First-principles data

We ran DD-r2SCAN on the point defect B_Hf in monoclinic hafnium dioxide (space group P21/c, #14) (in its lowest form at each charge) (remark: not checked against measurements) and found that its algebraically smallest eigenvalue of P_ij, the elastic dipole tensor, in the -1 charge state with E_F at the valence-band edge (positive if the crystal expands) is -5.3 eV, its intermediate principal value of the elastic dipole tensor (positive = expansive) for charge state -1, Fermi level at the VBM is 3.0 eV and its largest eigenvalue of the defect force-dipole tensor at charge -1, with the Fermi level at the valence band edge (positive when the defect expands the lattice) is 8.5 eV.
We ran DD-r2SCAN on the W_In-Vac_Zn associate in InGaZnO4 (indium gallium zinc oxide) (space group P2/m, #10) (with its cations ordered, in its lowest form at each charge) (remark: the supercell may bias an open shell's anisotropy; not checked against measurements) and found that its algebraically smallest eigenvalue of P_ij, the elastic dipole tensor, in the +2 charge state with E_F at the valence-band edge (positive if the crystal expands) is -11.3 eV, its intermediate principal value of the elastic dipole tensor (positive = expansive) for charge state +2, Fermi level at the VBM is -1.0 eV and its largest eigenvalue of the defect force-dipole tensor at charge +2, with the Fermi level at the valence band edge (positive when the defect expands the lattice) is 8.0 eV.
When the point defect Li_i in Si2N2O (disilicon dinitride oxide) (space group Cmc21, #36) (in the lowest form on its migration path) is calculated with PBEsol (remark: not checked against measurements), the algebraically smallest eigenvalue of P_ij, the elastic dipole tensor, in the +1 charge state with E_F at the valence-band edge (positive if the crystal expands) is -7.0 eV, the intermediate principal value of the elastic dipole tensor (positive = expansive) for charge state +1, Fermi level at the VBM is -6.7 eV and the largest eigenvalue of the defect force-dipole tensor at charge +1, with the Fermi level at the valence band edge (positive when the defect expands the lattice) is -5.8 eV.
We ran HSE06 on N on O's site next to Si on Ga's site in β-Ga2O3 (space group C2/m) (in its lowest form at each charge) (remark: the pair may not be bound; the supercell may bias an open shell's anisotropy; not checked against measurements) and found that its algebraically smallest eigenvalue of P_ij, the elastic dipole tensor, in the +1 charge state with E_F at the valence-band edge (positive if the crystal expands) is -6.4 eV, its intermediate principal value of the elastic dipole tensor (positive = expansive) for charge state +1, Fermi level at the VBM is -1.8 eV and its largest eigenvalue of the defect force-dipole tensor at charge +1, with the Fermi level at the valence band edge (positive when the defect expands the lattice) is -1.4 eV.
We ran PBEsol on the point defect Be_i in HfZrO4 (hafnium zirconate) (space group Pc, #7) (an ordered alloy, in the lowest form on its migration path) (remark: a rival form or path lies close; not checked against measurements) and found that its algebraically smallest eigenvalue of P_ij, the elastic dipole tensor, in the +2 charge state with E_F at the valence-band edge (positive if the crystal expands) is -4.2 eV, its intermediate principal value of the elastic dipole tensor (positive = expansive) for charge state +2, Fermi level at the VBM is 4.5 eV and its largest eigenvalue of the defect force-dipole tensor at charge +2, with the Fermi level at the valence band edge (positive when the defect expands the lattice) is 13.9 eV.
We ran r²SCAN on the point defect Ta_i in β-trisilicon tetranitride (in its lowest form at each charge) (remark: the supercell may bias an open shell's anisotropy; not checked against measurements) and found that its algebraically smallest eigenvalue of P_ij, the elastic dipole tensor, in the +1 charge state with E_F at the valence-band edge (positive if the crystal expands) is 0.5 eV, its intermediate principal value of the elastic dipole tensor (positive = expansive) for charge state +1, Fermi level at the VBM is 7.9 eV and its largest eigenvalue of the defect force-dipole tensor at charge +1, with the Fermi level at the valence band edge (positive when the defect expands the lattice) is 11.2 eV.
We ran HSE06 on the N_Si-Vac_Si associate in zinc-blende carborundum (in the lowest form on its migration path) (remark: a rival form or path lies close; not checked against measurements) and found that its algebraically smallest eigenvalue of P_ij, the elastic dipole tensor, in the -1 charge state with E_F at the valence-band edge (positive if the crystal expands) is -20.8 eV, its intermediate principal value of the elastic dipole tensor (positive = expansive) for charge state -1, Fermi level at the VBM is -19.0 eV and its largest eigenvalue of the defect force-dipole tensor at charge -1, with the Fermi level at the valence band edge (positive when the defect expands the lattice) is -4.7 eV.
We ran HSEsol on the point defect Mg_Sn in cassiterite (stannic oxide) (in its lowest form at each charge) (remark: the supercell may bias an open shell's anisotropy; not checked against measurements) and found that its lowest principal elastic dipole moment at charge 0 (positive sign: defect expands the lattice) is -3.1 eV, its P_2 (q = 0), elastic dipole tensor eigenvalue with P_1 ≤ P_2 ≤ P_3 (positive for expansion) is 0.3 eV and its maximum eigenvalue of the elastic dipole tensor P_ij for q = 0 (positive = expansive) is 9.5 eV.